Calculated properties

- Li₄Sr₃SnSiN₆ [No. 8]: DD-r²SCANH calculated smallest direct gap 3.979 eV
- BeAlB [No. 216]: HISS (remark: doubtful) calculated smallest direct gap 3.235 eV
- Ge2MgS2Te [P3m1]: hybrid DFT (HSE06) calculated smallest direct gap 1.183 eV
- CdZrSeO₆ [No. 149], on the lattice of CdTiSeO6: evGW0@r²SCAN calculated smallest direct gap 4.357 eV
- RbRhSe₂ [No. 160]: hybrid DFT (HSE06) calculated smallest direct gap 2.024 eV
- Ge3S4Se2 [P3m1]: SOGGA11 calculated smallest direct gap 0.833 eV
- B₂NP [No. 115]: hybrid DFT (HSE06) calculated smallest direct gap 1.310 eV
- MgCd₄S₂Se₃ [No. 160]: r²SCAN+D4 calculated smallest direct gap 1.270 eV
- Li₂CaMgBr₄Cl₂ [No. 1], -1% uniaxial strain along [010]: M11 calculated smallest direct gap 10.71 eV
- lithium nitrate [No. 155]: hybrid DFT (HSE06) calculated smallest direct gap 5.388 eV
- AlB₂N₃ [No. 156], -1% biaxial strain in the (11-20) plane: TASK calculated smallest direct gap 5.541 eV
- CsKNb₂O₆ [No. 160]: hybrid DFT (HSE06) calculated smallest direct gap 4.246 eV
- NaAg3ZrSe4 [P-43m], +2% biaxial strain in the (111) plane: r²SCAN+D3(BJ)-ATM calculated smallest direct gap 1.951 eV
- Al₄N₂PAs [No. 82]: r²SCAN+SOC calculated smallest direct gap 1.906 eV
- MgCd2ZnTe4 [R3m]: DFT (LDA) calculated smallest direct gap 0.676 eV
- Y₂SeO₅ [No. 39], on the lattice of Bi2SeO5: r²SCAN+D3(BJ) calculated smallest direct gap 4.422 eV
- Sr2ZnO3 [Immm], on the lattice of Ca2ZnO3: GW (G₀W₀@r²SCAN) calculated smallest direct gap 5.186 eV
- InGa4P5 [I-4m2]: hybrid DFT (HSE06) calculated smallest direct gap 2.168 eV
- SrCa₂F₆ [No. 162]: WC calculated smallest direct gap 6.880 eV
- Ti₂Ni₂GeSi [No. 160]: HSE12s calculated smallest direct gap 1.346 eV
- silver bismuth sulfide [No. 115]: CAM-B3LYP (remark: doubtful) calculated smallest direct gap 3.160 eV
- InAlPAs [Cc]: WC calculated smallest direct gap 1.183 eV
- SbAsO₄ [No. 109], on the lattice of RuAsO4: BLYP+U calculated smallest direct gap 1.759 eV
- K₂HgSe₂ [No. 139]: sX-LDA calculated smallest direct gap 2.107 eV